| crystal | space group | case | method | remark | total spin magnetic moment of the cell [μ_B] | highest spin moment of any atom [μ_B] |
|---|---|---|---|---|---|---|
| bütschliite C2CaK2O6 | - | Sr replacing K, 1 in 8 | revPBE+D3(BJ) | - | 0.998 | 0.050 |
| BiSbTe3 | - | Sn replacing Sb in a sheet, 1 in 4 | DFT (PBE) | doubtful | 0.000 | 0.000 |
| SiO2 | P1 | Sb substituting for Si (site 3 of 4), 1 in 8 | DFT (PBE) | - | 1 | 0.233 |
| Al6As5Sb | P3m1 | Sn substituting for As (site 2 of 5), 1 in 20 | PBE+D3(BJ) | doubtful: the moment doesn't fit the electron count, so bands are partly filled on this k-mesh | 0.537 | 0.137 |